Computed values

Calculations on the etch step (*Si)2SiF2 + HF(g) → (*Si)SiF3 + *SiH (HF breaking the Si-Si back bond; once the site has reacted with 1 F2) on Si(100)-(2×1):F with one F on each dimer atom (1.18 nm² slab cell) with r²SCAN+rVV10 (remark: this method missed its lab check on barriers) yield an activation barrier (from the adsorbed state) of 1.38 eV, a transition-state energy (relative to the separated reactants) of 1.01 eV, a reverse barrier of 2.35 eV and an overall barrier (largest rise from any state to a later one) of 1.38 eV.
Calculations on the reaction CH3C(C)CH2* → CH2CC* + CH3* on Al-terminated RuAl(100) with r²SCAN+rVV10//rev-vdW-DF2 (remark: the same calculation in rev-vdW-DF2 missed its lab check; a stray imaginary mode, so a lower structure may lie near) yield an activation barrier from the adsorbed reactant of 1.42 eV.
Calculations on the dissociation of gaseous P(OH) into P and OH with r²SCAN-D4//ωB97X-D3(BJ) (remark: not checked against measurements) yield a bond dissociation energy at 0 K of 3.77 eV.
Calculations on single Pt atom on freestanding pristine monolayer GaS (at the transition state for crossing the sheet) with r²SCAN+rVV10 yield a deformation energy of the sheet of 3.16 eV.
With r2SCAN, we obtain for a Pb substitutional on Hf (Pb_Hf) in monoclinic hafnia (μ_tot(q = 0) = 0 μB, μ_tot(q = -1) = 1 μB) (remark: one charge is never the lowest (negative U); such values missed their lab check) a relaxation energy (charge 0, from the geometry of charge -1) of 1.04 eV, a Huang Rhys factor (charge 0, from the geometry of charge -1) of 19, an effective phonon energy (charge 0, along the 0/-1 configuration coordinate) of 49 meV, a relaxation energy (charge -1, from the geometry of charge 0) of 1.08 eV, a Huang Rhys factor (charge -1, from the geometry of charge 0) of 21 and an effective phonon energy (charge -1, along the 0/-1 configuration coordinate) of 46 meV.
Calculations on the gas-phase reaction SeH(hmds) → SeH + hmds (hmds: bis(trimethylsilyl)amido) with PBE0-D3(BJ) yield a Se-N distance to the leaving ligand in the reactant of 1.861 Å, a total Wiberg-Mayer bond order to the leaving ligand of 0.95, a relaxed force constant of the bond that breaks of 301 N/m, a Bader charge on the leaving ligand in the reactant of -0.32 e and an electronic dissociation energy to unrelaxed fragments of 280 kJ/mol.
Calculations on the gas-phase ion-pair formation e⁻ + BH2(vinyl) → BH2⁺ + C2H3⁻ + e⁻ with PBE0-D3(BJ)//ωB97X-D3(BJ) (remark: not checked against measurements) yield a thermochemical threshold energy at 0 K of 12.81 eV.
With LC-ωPBE-D3(BJ)/SMD//B3LYP-D4, we obtain for the aqueous oxidation of the Ga-As bond of Ga(OH)2(H2O)-AsH2 (a cluster model of GaAs) by H2O2 with H3O⁺ (3 further explicit waters, etchant at 1 mol/L, its parts already together, multistep oxidation) (remark: this method missed its lab check; the change with temperature is unreliable; B3LYP-D4 and ωB97M-V disagree, so the saddle may be misplaced; the metal has fewer neighbors than in many solids, so may react far more easily than its film; the metal may hold too few waters; ωB97M-V's barriers on metals are below measured ones) a log10 of the Eyring rate per bond in s⁻¹ (80 °C, 1 mol/L of preassociated etchant) of -7.2.
Calculations on Re impurity at the bcc Mo Σ7 (321)[1̄11] symmetric tilt GB (replacing Mo at the most open boundary site, coverage of one solute atom per 0.93 nm²) with r2SCAN (remark: this method missed its lab check) yield a segregation energy from a substitutional site in bulk Mo (negative if bound) of 0.08 eV.
With scalar-relativistic MP2, we obtain for the sulfur–bismuth neutral-atom pair in isolation (zero of energy at infinitely separated atoms, lowest electronic state obtained) (remark: not checked against measurements; lacks spin-orbit coupling, which matters here) an interaction energy (1 Å apart) of 165.0 eV, an interaction energy (1.1 Å apart) of 109.5 eV, an interaction energy (1.2 Å apart) of 73.28 eV, an interaction energy (1.3 Å apart) of 48.70 eV, an interaction energy (1.4 Å apart) of 31.65 eV and an interaction energy (1.5 Å apart) of 19.76 eV.
With LAK on r²SCAN geometries, we obtain for an O atom (bonded to 1 In, 1 Ga and 1 Zn; to 2 In, 1 Ga and 1 Zn without the defect; 3.02 Å from the defect) at an O vacancy holding one H (charge +1; as H on metal; the missing O was bonded to 1 In and 3 Zn; nearest metals Zn at 1.9 Å, Zn at 2.3 Å, In at 2.6 Å, Zn at 2.9 Å and Ga at 3.2 Å) in amorphous InGaZnO₄ quenched at 270 K/ps (remark: such values missed their lab check; a learned potential made the glass; includes a lasting rearrangement of the glass) a quadrupole coupling C_Q of ¹⁷O of 2.71 MHz.
With ωB97M-V/SMD//B3LYP-D4, we obtain for the cleavage of the Ge–Si bond by aqueous OH⁻ in the Ge(GeH₃)₂(OH)-SiH₃ cluster model of SiGe (3 additional explicit water molecules, 1 M etchant, associative mechanism) (remark: this method missed its lab check) an electronic energy of the reactant complex relative to the separated reactants of -53.8 kJ/mol, an electronic energy of the first transition state relative to the separated reactants (Ge-O forms and H transfer) of -27.3 kJ/mol, an electronic energy of the first intermediate relative to the separated reactants (adduct) of -37.9 kJ/mol, an electronic energy of the second transition state relative to the separated reactants (Ge-Si breaks) of 17.8 kJ/mol, an electronic energy of the second intermediate relative to the separated reactants (with the bond broken and a new group on the center) of 10.4 kJ/mol and an electronic energy of the third transition state relative to the separated reactants (H transfer) of 37.3 kJ/mol.
Calculations on Fe on Ga's site at the coherent twin boundary on (111) in cubic GaAs (gallium arsenide) (space group No. 216) (rotational twin, defect charge q = 0) with PBEsol on rescaled r²SCAN geometries (VASP) (remark: not checked against measurements) yield a segregation energy (on the site nearest the fault plane, negative if bound) of -0.031 eV.
With B3LYP-D4/C-PCM, we obtain for the second reaction intermediate for cleavage of the Si–N bond in SiH(OH)₂-NHSiH₃ (silicon nitride cluster model) by HF₂⁻ in aqueous solution (3 further explicit waters, etchant at 1 mol/L, associative path; at this point: adduct) a Si-N distance (bond to the leaving group) of 2.061 Å, a Si-F distance (new bond) of 1.706 Å and an angle between the new bond and the bond to the leaving group of 175 degrees.
With r²SCAN+rVV10, we obtain for the reaction [C4H12NSi]* + Mo(C6H6)2 → [C4H12NSi]Mo(C6H6)* + C6H6 at a full inhibitor layer of bis(dimethylamino)dimethylsilane (bound by SiMe2(NMe2)2 + H* → SiC4H12N* + C2H7N; 2.1 per nm²) on amorphous SiO₂ with 4.1 OH/nm² (in-plane cell area 1.45 nm²) (remark: not checked against measurements; from a constrained structure, not a true saddle; one patch of a glass that a learned potential made; the slab has a lower form) an activation barrier (from the adsorbed state) of 1.82 eV.
Calculations on O vacancy in amorphous In–Ga–Zn–O with a cation ratio In:Ga:Zn of 5:1:3 (averaged across sites) with HSE06 (remark: a learned potential made the glass; not checked against measurements; the RPA puts such levels lower in energy; leaves out sites that trap nothing, so probably too deep for the whole film; some of its traps are shallow in r2SCAN, and may ionise in a larger cell) yield a transition level below conduction band (+2/0) of -0.38 eV, a transition level below conduction band (+2/0, after any downhill hop at each charge) of -0.62 eV and a transition level below conduction band (+2/0, with both charges kept at one site) of -0.22 eV.
With RPBE//rev-vdW-DF2, we obtain for the decomposition SiHF* → SiF* + H* over Si-terminated IrSi(011), indexed with b < a < c an activation barrier from the adsorbed reactant of 0.47 eV.
With r2SCAN, we obtain for an O atom (bonded to 3 In at 2.12 to 2.18 Å) in amorphous In-Ga-Zn-O (In:Ga:Zn = 2:1:2) (quenched sample no. 1, free of defects) (remark: such values missed their lab check; a learned potential made the glass) a quadrupole coupling C_Q of ¹⁷O of 5.07 MHz and a field-gradient asymmetry η of 0.25.
With RPBE, we obtain for the Σ31 (7-32)[11-2] symmetric tilt grain boundary in rock-salt TiN (remark: not checked against measurements) a grain boundary energy of 2.286 J/m².
With r²SCAN+rVV10, we obtain for a 3-atom Ag cluster on the bare AlN(101̄0) surface (lowest-energy flat-lying configuration) a shortest Ag-Ag distance within the cluster of 2.68 Å, a shortest distance to a surface N atom of 2.28 Å, a net Bader charge on the cluster of -0.27 e, a net Hirshfeld spin moment on the cluster of 0.5 μB and an adhesion energy against the free cluster frozen in this shape (positive if bound) of 3.95 eV.
Calculations on the gas-phase reaction BH2(OtBu) → BH2(OH) + Me2C=CH2 with PBE0-D3(BJ) yield a magnitude of the transition state's imaginary frequency of 1166 cm-1, a C-H distance in the transition state (breaking bond) of 1.252 Å, a O-C distance in the transition state (breaking bond) of 2.226 Å and a O-H distance in the transition state (forming bond) of 1.412 Å.
Calculations on the P⁺ + H + 2e⁻ channel of gas-phase PH electron ionization with CCSD(T)//ωB97X-D3(BJ) (remark: not checked against measurements) yield a thermochemical threshold energy at 0 K of 13.47 eV.
With r2SCAN, we obtain for an O atom (bonded to 1 In, 2 Ga and 1 Zn; 3.96 Å from the defect) at an O vacancy holding one H (charge +1; as H on metal; the missing O was bonded to 1 Ga and 3 Zn; nearest metals Ga at 1.7 Å, Zn at 2.1 Å, Zn at 2.1 Å, Zn at 2.3 Å and Ga at 3.0 Å) in amorphous In-Ga-Zn oxide (In:Ga:Zn = 1:3:2) (remark: not checked against measurements; a learned potential made the glass; without the cell's charged background, about 0.2 eV higher per unit of positive charge; with the core hole its sign may differ) an initial-state O 1s binding-energy shift (relative to its element's mean in the defect-free film) of 0.32 eV and an initial-state O 1s binding-energy shift (relative to the same atom without the defect) of 0.32 eV.
Calculations on a Ga atom (bonded to 5 O at 1.80 to 2.34 Å) in amorphous In-Ga-Zn-O (In:Ga:Zn = 1:3:6) (quenched sample no. 1, free of defects) with LAK on r²SCAN geometries (remark: such values missed their lab check; a learned potential made the glass) yield a quadrupole coupling C_Q of ⁷¹Ga of 23.8 MHz.